First-principles data

We ran HSE06 on ZrAg₄ (Immm) and found that its density of states N(E) averaged over approximately E_F ± 0.2 eV is 0.373 states/eV per atom. When Mg₃Zn₂In (P4/mmm) is calculated with r2SCAN, the density of states N(E) averaged over approximately E_F ± 0.2 eV is 0.321 states/eV per atom. When the (101) facet of Ta₅Nb₄Pd (P4/mmm) (t_film = 12.8 Å) is calculated with PBEsol, the density of states N(E) averaged over approximately E_F ± 0.2 eV is 0.992 states/eV per atom. We ran rev-vdW-DF2 on IrNiSi₄ (R3̄m) and found that its density of states N(E) averaged over approximately E_F ± 0.2 eV is 0.228 states/eV per atom. We ran r2SCAN on the (010) facet of Pd₂Ni₃GeSi₃ (Amm2) (t_film = 16.1 Å) and found that its density of states N(E) averaged over approximately E_F ± 0.2 eV is 0.466 states/eV per atom. When Y₄N₃ (R3̄m) is calculated with r2SCAN, the density of states N(E) averaged over approximately E_F ± 0.2 eV is 0.231 states/eV per atom. We ran LDA on the (100) facet of Ti₂Se (C2/m) (t_film = 13.7 Å) and found that its density of states N(E) averaged over approximately E_F ± 0.2 eV is 1.107 states/eV per atom. When the (110) facet of NbPt₄Pd₂ (C2/m) (t_film = 10.7 Å) is calculated with r2SCAN, the density of states N(E) averaged over approximately E_F ± 0.2 eV is 0.645 states/eV per atom. When a two-dimensional (2D) nanosheet of NbSn₂S₄Se₂ (C2/m) (1 monolayer) is calculated with HSE06+D3(BJ), the density of states N(E) averaged over approximately E_F ± 0.2 eV is 0.166 states/eV per atom. When the (101̄1) facet of Ca₂Y₂Au₃ (R3̄m) (t_film = 8.5 Å) is calculated with LDA, the density of states N(E) averaged over approximately E_F ± 0.2 eV is 0.690 states/eV per atom. When YZr2Zn (P4mm) is calculated with PBEsol, the density of states N(E) averaged over approximately E_F ± 0.2 eV is 1.062 states/eV per atom, the mean magnitude of the group velocity on the Fermi surface is 2.369 10⁵ m/s, the modulus of rigidity (Hill average) is 34.31 GPa, the isotropic Young's modulus in the Voigt–Reuss–Hill (VRH) scheme is 89.81 GPa, the elastic stiffness constant C11 is 115.6 GPa and the elastic stiffness constant C12 is 51.42 GPa. When CsGaP (Immm) is calculated with r2SCAN+D3(BJ)-ATM+SOC, the density of states N(E) averaged over approximately E_F ± 0.2 eV is 0.221 states/eV per atom. When the (010) facet of Pd₂Se₃ (Pbcn) (t_film = 6.5 Å) is calculated with PBEsol, the density of states N(E) averaged over approximately E_F ± 0.2 eV is 0.683 states/eV per atom. When Ba₂PdSn₆ (P3̄m1) is calculated with PBEsol, the density of states N(E) averaged over approximately E_F ± 0.2 eV is 0.405 states/eV per atom, the modulus of rigidity (Hill average) is 25.53 GPa, the isotropic Young's modulus in the Voigt–Reuss–Hill (VRH) scheme is 64.19 GPa, the elastic stiffness constant C11 is 70.40 GPa, the elastic stiffness constant C12 is 21.88 GPa and the elastic stiffness constant C13 is 31.80 GPa. We ran PBEsol on the (101̄0) facet of Sc₃RhAl₃Si₂ (P6̄2m) (t_film = 17.1 Å) and found that its density of states N(E) averaged over approximately E_F ± 0.2 eV is 0.391 states/eV per atom. We ran BEEF-vdW on the (010) facet of Y₆BiSe₅ (C2/m) (t_film = 12.3 Å) and found that its density of states N(E) averaged over approximately E_F ± 0.2 eV is 0.514 states/eV per atom. We ran HSE06 on the (110) facet of Y₂PdGa (P4/mmm) (t_film = 9.9 Å) (remark: doubtful) and found that its density of states N(E) averaged over approximately E_F ± 0.2 eV is 0.482 states/eV per atom. When the (100) facet of Ca₂Pd₂Ga (C2/c) (t_film = 19.1 Å) is calculated with HSE06, the density of states N(E) averaged over approximately E_F ± 0.2 eV is 0.345 states/eV per atom. We ran PBEsol on WMoCr (P4/nmm) and found that its density of states N(E) averaged over approximately E_F ± 0.2 eV is 0.638 states/eV per atom, its modulus of rigidity (Hill average) is 122.3 GPa, its isotropic Young's modulus in the Voigt–Reuss–Hill (VRH) scheme is 321.6 GPa, its elastic stiffness constant C11 is 498.6 GPa, its elastic stiffness constant C12 is 171.9 GPa and its elastic stiffness constant C13 is 191.4 GPa. We ran r2SCAN+SOC on SrCaAg (C2/m) and found that its density of states N(E) averaged over approximately E_F ± 0.2 eV is 0.719 states/eV per atom. When HfZr₃CN₃ (P4mm) is calculated with rev-vdW-DF2, the density of states N(E) averaged over approximately E_F ± 0.2 eV is 0.297 states/eV per atom. We ran r2SCAN on the (101) facet of Cr₃B₂ (P4/mbm) (t_film = 8.9 Å) (remark: doubtful: the cells may be in different spin or electronic states, so their differences needn't come from the stated change) and found that its density of states N(E) averaged over approximately E_F ± 0.2 eV is 0.775 states/eV per atom. We ran PBEsol on the (110) facet of ordered Hf₀.₇₅Zr₀.₂₅C (P4/mmm) (t_film = 9.2 Å) and found that its density of states N(E) averaged over approximately E_F ± 0.2 eV is 0.179 states/eV per atom. When a (112̄0) slab of YPd₂Sb (ca. 11 Å thick, in the ordered crystal's own setting, outermost Pd sites occupied by Ag) is calculated with PBEsol, the density of states N(E) averaged over approximately E_F ± 0.2 eV is 0.502 states/eV per atom. We ran HSE06 on the (101̄0) facet of Zr₃Mn₃Ge₂Si (P6̄2m) (t_film = 22.7 Å) and found that its density of states N(E) averaged over approximately E_F ± 0.2 eV is 0.260 states/eV per atom, its spin polarisation near the Fermi level is -4.36 % and its maximum atom-resolved spin moment is 3.807 Bohr magnetons. We ran PBEsol on ScZrGa4 (Imm2) and found that its density of states N(E) averaged over approximately E_F ± 0.2 eV is 0.406 states/eV per atom, its modulus of rigidity (Hill average) is 65.41 GPa, its isotropic Young's modulus in the Voigt–Reuss–Hill (VRH) scheme is 162.6 GPa, its VRH Poisson's ratio is 0.243, its polycrystalline longitudinal sound velocity is 5.366 km/s and its v_t (polycrystal) is 3.126 km/s. When MnGaSn (I4/mmm) is calculated with LDA, the density of states N(E) averaged over approximately E_F ± 0.2 eV is 0.793 states/eV per atom, the spin polarisation near the Fermi level is -27.65 % and the maximum atom-resolved spin moment is 1.983 Bohr magnetons. We ran mBEEF on the (101̄0) facet of Y₃NiIn₃Sn₂ (P6̄2m) (t_film = 13.0 Å) and found that its density of states N(E) averaged over approximately E_F ± 0.2 eV is 0.481 states/eV per atom. When the (001) facet of ZrNiSi (P4/nmm) (t_film = 12.7 Å) is calculated with PBEsol, the density of states N(E) averaged over approximately E_F ± 0.2 eV is 0.587 states/eV per atom. When NiAg₂Al₅ (R3m) is calculated with PBEsol, the density of states N(E) averaged over approximately E_F ± 0.2 eV is 0.432 states/eV per atom, the modulus of rigidity (Hill average) is 40.86 GPa, the isotropic Young's modulus in the Voigt–Reuss–Hill (VRH) scheme is 108.4 GPa, the elastic stiffness constant C11 is 155.4 GPa, the elastic stiffness constant C12 is 79.30 GPa and the elastic stiffness constant C13 is 75.22 GPa. When NbW4Mo (C2/m) is calculated with r2SCAN+SOC, the density of states N(E) averaged over approximately E_F ± 0.2 eV is 0.370 states/eV per atom. We ran LDA on the (001) facet of Ni₈Sn₂Sb (Immm) (t_film = 10.9 Å) and found that its density of states N(E) averaged over approximately E_F ± 0.2 eV is 0.811 states/eV per atom.